First-principles data

* In5GaSe4S2 (space group P3m1): r2SCAN+D3(BJ) a-axis lattice constant 3.924 angstrom, lattice parameter c 24.83 angstrom
* Ag2CuSnSe4 (space group I-4), Co_Cu, 1/4 substitution: DFT (LDA) (remark: doubtful: it includes the strain energy of another functional's geometry) ΔE_sub 0.38 eV
* Rh2PtIn (space group P4/mmm): DFT-r2SCAN a-axis lattice constant 4.024 angstrom, lattice parameter c 3.815 angstrom
* La2RhAl4Ge2 (space group C2/m), neutral H_i, 36-atom supercell, elemental reference states: AM05 (remark: doubtful: it includes the strain energy of another functional's geometry) formation energy E_f -0.66 eV
* ScCu4Al (space group F-43m), Si_Al, 1/4 substitution: SOGGA electronic DOS in a window of about ±0.4 eV centered on the Fermi energy 0.274 states/eV per atom
* BaCoSi2 (space group Pmmn), (100) slab, 3.9 Å slab: DFT (LDA) (remark: doubtful: it includes the strain energy of another functional's geometry) specific surface energy 1.40 J/m2
* Ag3GaAl2 (space group Pmmn), (010) slab, 4.4 Å slab: DFT-HSE06 (remark: doubtful) workfunction 4.31 eV
* InHf3Zr2N4 (space group Cm): DFT-PBEsol theoretical band gap Eg 0.00 eV
* Al6Ge5 (space group R-3c), Zn_Al, 1/24 substitution: PBEsol+D3(BJ) theoretical largest gap near EF 0.288 eV, theoretical gap between the highest occupied and lowest unoccupied levels 0.000 eV
* Ti3Pd7 (space group C2/m): DFT-PBEsol electronic DOS in a window of about ±0.2 eV centered on the Fermi energy 0.714 states/eV per atom, GH 82.62 GPa, Hill-averaged Young's modulus 217.8 GPa, ν (Hill average) 0.318, isotropic aggregate VP 5.536 km/s, transverse sound velocity vt of the polycrystalline aggregate 2.861 km/s
* CaLa2As2 (space group P4/mbm), (100) surface, 8.0 Å film: DFT-r2SCAN electronic DOS in a window of about ±0.2 eV centered on the Fermi energy 0.711 states/eV per atom
* Ga3Fe5N (space group I4mm): DFT-PBEsol enthalpy of formation -0.17 eV/atom
* Sc3Ta2NbC6 (space group C2/m), (010) slab, 4.8 Å slab: DFT-HSE06 workfunction 3.99 eV
* CsAuS2 (space group P4/mbm): DFT-r2SCAN cell volume per atom 29.6 Å3/atom
* In2Ga2SSe3 (space group Pm): PBEsol+D3(BJ) enthalpy of formation -0.53 eV/atom
* MgPb2Se3 (space group P-3m1), (10-10) slab, 10.8 Å slab: HSE12 EA 3.53 eV
* Sc2Cu4Al5Ga (space group Cmmm): PET-OMat-S (machine-learned potential) cell volume per atom 15.9 Å3/atom
* Ta2Mo2Se7Te (space group Pm): rVV10 electronic DOS in a window of about ±0.4 eV centered on the Fermi energy 0.614 states/eV per atom
* SrMg2Ag9 (space group R-3m): rVV10 electronic DOS in a window of about ±0.4 eV centered on the Fermi energy 0.334 states/eV per atom
* Sr2PtH6 (space group Cmce), (110) slab, 7.7 Å slab: vdW-DF2 (remark: doubtful: it includes the strain energy of another functional's geometry) specific surface energy 0.62 J/m2
* WMo2Ru5 (space group Fmm2), neutral B_i, 32-atom simulation cell: DFT-PBEsol electronic DOS in a window of about ±0.4 eV centered on the Fermi energy 0.788 states/eV per atom
* Ba6PtS5 (space group C2/m): PET-OMAD-S (machine-learned potential) lowest zone-center optical phonon frequency (negative if imaginary) 55.92 1/cm
* MgHf4S8 (space group C2/m), neutral V_Hf (site 1 of 2), 26-atom simulation cell: DFT-HSE06 electronic DOS in a window of about ±0.4 eV centered on the Fermi energy 0.000 states/eV per atom
* HfTiTe4 (space group P2/m), 2D form, 1 layer thick: DFT-r2SCAN workfunction 4.91 eV
* SrMgPd (space group Pnma): PET-MAD-S 1.6 (machine-learned potential) lowest zone-center optical phonon frequency (negative if imaginary) 66.49 1/cm
* Rb4PtAs2 (space group R-3m), P substituting for As, 1 in 8: DFT-HSE06 ΔE_sub 0.17 eV
* IrAgBi2O8 (space group P2/m), Se_Bi, 1/4 substitution: optB88-vdW (remark: doubtful: it includes the strain energy of another functional's geometry) ΔE_sub 2.03 eV
* MgCdZn3Te5, thin film exposing the (010) face, ca. 9 Å thick, in the ordered crystal's own setting, outermost Te sites occupied by O: HISS EA 3.62 eV
* RhPtGe2 (space group Pmn21): HSE03 theoretical band gap Eg 0.00 eV
* Fe3Co2Pd (space group P4/mmm): r2SCAN+rVV10 net magnetization 2.18 μB per atom
* RuOsTe2Se2 (space group C2): vdW-DF-cx theoretical band gap Eg 0.00 eV
* NbAu (space group Cmme), (100) slab, 7.2 Å slab: DFT-r2SCAN electronic DOS in a window of about ±0.2 eV centered on the Fermi energy 0.595 states/eV per atom